Simulation summary

## In2AgAuNi (P3m1), neutral Ag self-interstitial, 30-atom cell
r2SCAN results
density of states within about 0.4 eV of the Fermi level: 0.471 states/eV per atom